DFT results

formula & space group & case & theory & lowest optical phonon at the zone centre (negative if imaginary) [cm⁻¹] \\
\hline
monoclinic potassium lanthanum niobium oxide (KLa$_2$NbO$_6$) & C2/m & biaxial ε$_∥$ = -1.5%, (010) plane & HSE06 & 96.25 \\